Computed values

Within r2SCAN+rVV10, one HF molecule in phosphorus-doped oxide (PSG) with 1 P per 8 Si (Si32P4O74 cell) (at the transition state in the bottleneck of one simulation cell, within a ring of 7 Si and 7 O, centered 2.52 Å from the nearest atom of the unperturbed glass, shortest contact H···O 1.80 Å) (remark: the glass is a bond-switching model) is found to have a net molecular charge (Bader) of -0.04 e, a molecular bond length d of 0.946 Å, a maximum atomic displacement of the glass of 0.22 Å and a host strain energy of 0.10 eV.
Within r2SCAN+rVV10, one HCl molecule in hydrogenated amorphous carbon with 36 atomic percent hydrogen (simulated as C96H54) (at one cell's bottleneck, in a ring of 24 C atoms, centred 1.65 Å from the nearest atom of the undisturbed glass, closest contact H to C 1.62 Å, at the transition state) (remark: the glass is a bond-switching model; for the intact gas, which may also react with the glass; a lower path may be missing) is found to have a net molecular charge (Bader) of -0.12 e, a molecular bond length d of 1.317 Å, a maximum atomic displacement of the glass of 0.82 Å and a host strain energy of 0.89 eV.
One NH3 molecule in amorphous SiO2 with one OH group to six Si (modelled as Si36O75H6) (at one cell's lowest site, centred 2.25 Å from the nearest atom of the undisturbed glass, closest contact N to H 1.60 Å, at rest) was studied in r2SCAN+rVV10 (remark: the glass is a bond-switching model), where its net molecular charge (Bader) equals 0.09 e, its maximum intramolecular bond length d_max equals 1.020 Å, its maximum atomic displacement of the glass equals 1.18 Å and its host strain energy equals 0.25 eV.
Within r2SCAN+rVV10, one NO molecule in carbon-doped oxide (SiCOH) with two CH3 for every three Si (amorphous Si27C18O45H54 model) (at rest in the deepest energy well of a single cell, centered 2.52 Å from the closest atom of the undisturbed matrix, with a closest contact of 2.68 Å between N and O) (remark: the glass is a bond-switching model; the search can miss sites where the gas takes an electron or reacts; a structure isn't fully relaxed) is found to have a net molecular charge (Bader) of -0.03 e, a proportion of the isolated molecule's spin that remains localised on it of 0.97, a molecular bond length d of 1.167 Å, a maximum atomic displacement of the glass of 2.33 Å and a host strain energy of 0.05 eV.
One H2 molecule in borophosphosilicate glass (BPSG) with 3 B and 2 P atoms per 14 Si atoms (Si28B6P4O75 cell) (at the limiting constriction of one cell, ringed by 7 Si, 1 B, 3 P and 11 O atoms, centre 2.42 Å from the nearest atom of the unperturbed matrix, nearest contact H–O at 2.25 Å, in the transition state) was studied in r2SCAN+rVV10 (remark: the glass is a bond-switching model), where its net molecular charge (Bader) equals 0.00 e, its molecular bond length d equals 0.744 Å, its maximum atomic displacement of the glass equals 0.27 Å and its host strain energy equals 0.06 eV.
Within r2SCAN+rVV10, one NH3 molecule in a-Si4O5N2 (at the TS, bottleneck of one cell, d(center–nearest atom) = 2.31 Å in the unperturbed host, guest–host d_min = 1.96 Å for H···O) (remark: a learned potential made the glass; one of the path's saddles is unconfirmed, so the barrier may be too low) is found to have a net molecular charge (Bader) of 0.00 e, a maximum intramolecular bond length d_max of 1.016 Å, a maximum atomic displacement of the glass of 0.28 Å and a host strain energy of 0.28 eV.
Within r2SCAN+rVV10, one triplet O2 molecule in a-Si2N2O (guest stationary in the most stable position of one cell, its centre 2.62 Å from the nearest atom of the empty glass, nearest guest–host pair O–O at 2.67 Å) (remark: a learned potential made the glass; the search can miss sites where the gas takes an electron or reacts) is found to have a net molecular charge (Bader) of -0.07 e, a proportion of the isolated molecule's spin that remains localised on it of 0.97, a molecular bond length d of 1.224 Å, a maximum atomic displacement of the glass of 0.12 Å and a host strain energy of 0.04 eV.
Within r2SCAN+rVV10, one CH4 molecule in carbon-doped oxide (SiCOH) with one CH3 for every three Si (amorphous Si30C10O55H30 model) (TS at the bottleneck of a single cell, center 1.53 Å from the nearest atom of the guest-free glass, closest contact d(H···H) = 2.12 Å) (remark: the glass is a bond-switching model; a lower path may be missing) is found to have a net molecular charge (Bader) of 0.01 e, a maximum intramolecular bond length d_max of 1.090 Å, a maximum atomic displacement of the glass of 2.40 Å and a host strain energy of 0.62 eV.